compound & symmetry & method & result \\
\hline
Sn$_{3}$Se$_{2}$Cl$_{2}$ & No. 12 & r2SCAN+rVV10 & calculated direct gap E$_{g}$^dir 1.18 eV; bandgap calculated with spin–orbit coupling (SOC) 0.68 eV \\
Zr$_{3}$IrPd intermetallic & No. 63 & DFT-r2SCAN & ρ × λ (worst axis) 17.7 ×10⁻¹⁶ Ω m² \\
Ag$_{2}$CuP$_{2}$O$_{7}$ & No. 15 & r2SCAN+U & calculated band gap E$_{g}$ 1.52 eV \\
Pb$_{2}$YNpO$_{6}$ (lead yttrium neptunium oxide) & No. 14 & r2SCAN+U & E$_{form}$ -2.62 eV/atom \\
In$_{4}$AsSe$_{3}$ & No. 139 & r2SCAN+rVV10 & bulk elastic modulus 66 GPa \\
InMo$_{6}$Se$_{4}$S$_{4}$ & No. 1 & DFT-r2SCAN & density of electronic states at ε$_{F}$ 0.50 per eV per atom \\
Co3NiGa4 & P4/mmm & DFT-r2SCAN & occupation n_3d per Co atom 8.0; E$_{F}$-referenced center of mass of the occupied Co 3d partial DOS -1.94 eV; occupation n_3d per Ni atom 8.9; E$_{F}$-referenced center of mass of the occupied Ni 3d partial DOS -2.32 eV; occupation n_4s per Ga atom 1.0; E$_{F}$-referenced center of mass of the occupied Ga 4s partial DOS -7.90 eV \\
Mn$_{2}$Pd$_{6}$Sb (manganese palladium antimonide) & No. 12 & DFT-r2SCAN & occupation n_3d per Mn atom 5.4; E$_{F}$-referenced center of mass of the occupied Mn 3d partial DOS -3.26 eV; occupation n_4d per Pd atom 9.4; E$_{F}$-referenced center of mass of the occupied Pd 4d partial DOS -2.95 eV; occupation n_5s per Sb atom 1.6; E$_{F}$-referenced center of mass of the occupied Sb 5s partial DOS -10.40 eV \\
BaNbF6 & R-3m & DFT-r2SCAN & E$_{form}$ -3.66 eV/atom \\
Cs$_{2}$K$_{3}$AuP$_{2}$ (cesium potassium gold phosphide) & No. 194 & r2SCAN+rVV10 & ⟨V$_{Bader}$⟩(Cs) 41.5 Å3; ⟨V$_{Bader}$⟩(K) 23.9 Å3; ⟨V$_{Bader}$⟩(Au) 36.4 Å3; ⟨V$_{Bader}$⟩(P) 42.7 Å3 \\
Ba$_{2}$V$_{3}$F$_{12}$ (barium vanadium fluoride) & No. 2 & r2SCAN+U & m$_{h}$* at 12° from [1−11] 22 m0; m$_{h}$* at 15° from [111] 50 m0 \\
Ba$_{2}$Mg$_{6}$Zn$_{3}$ intermetallic & No. 189 & DFT-r2SCAN & average volume per atom 27.6 Å^3/atom \\
Ca$_{2}$MnSe$_{3}$ (calcium manganese selenide) & No. 62 & DFT-r2SCAN & average volume per atom 24.7 Å^3/atom \\
K$_{3}$AlTe$_{3}$ (potassium aluminum telluride) & No. 14 & r2SCAN+rVV10 & energy above the hull (EAH) 0.0 meV/atom; E$_{coh}$ 3.12 eV/atom; calculated density 3.39 g/cm^3; formation enthalpy with spin-orbit coupling -1.106 eV/atom \\
FeGa$_{2}$VO$_{6}$ (iron gallium vanadium oxide) & No. 15 & r2SCAN+U shifted to the HSE06 gap & n$_{∞}$ 2.17; high-frequency dielectric constant 4.70; refractive index at a wavelength of 589 nm 2.32; birefringence Δn at long wavelengths 0.309; birefringence at a wavelength of 589 nm 0.512; lowest photon energy with direct absorption coefficient α$_{dir}$ ≥ 1 μm⁻¹ 1.45 eV \\
Rb$_{2}$PdCrS$_{4}$ (rubidium palladium chromium sulfide) & No. 70 & r2SCAN+rVV10 & V$_{zz}$(Rb) -0.82 ×10²¹ V/m²; η$_{Q}$(Rb) 0.40; unsigned quadrupole coupling constant (QCC) of Rb 2.64 MHz; frequency of the uppermost Rb NQR line 1.35 MHz; V$_{zz}$(Cr) -2.91 ×10²¹ V/m²; η$_{Q}$(Cr) 0.36 \\